First-principles data

RbAu3Ga4 [No. 123]
functional: r²SCAN+rVV10
ρ: 9.24 g/cm3
cohesive energy: 3.28 eV per atom
Fermi-level density of states: 0.337 per eV per atom

Li12Ag36Po5Te2 [No. 147]
functional: r2SCAN
net magnetization: 0.00 μB per atom

Hf5Ir2Cu3AlSn4 [C2]
functional: r2SCAN
formation energy per atom: -0.58 eV per atom

K7YIrTa7O24 [No. 1]
functional: r²SCANh
formation energy per atom: -2.84 eV per atom

thortveitite-type In2Ge2O7 [C2/m]
functional: r²SCAN+rVV10
electron density-of-states effective mass: 0.27 m0
m*_DOS,h: 5.16 m0
smallest vertical gap to the next band up among states near the conduction band edge: 4.49 eV
electron effective mass in the lightest direction: 0.26 m0
effective electron mass mn* in the direction of largest mass: 0.29 m0
energy separation between the CBM and the opposite-spin conduction band edge: 0.00 eV

YFeB4 [No. 55]
functional: r2SCAN
G: 190 GPa
Young's modulus: 429 GPa

Ca3CdZnAs2S2 [No. 160]
functional: DD-RSH-CAM with spin-orbit coupling
calculated electronic band gap: 1.80 eV

Nb3Sn2B4 [No. 71]
functional: r2SCAN
net magnetization: 0.00 μB per atom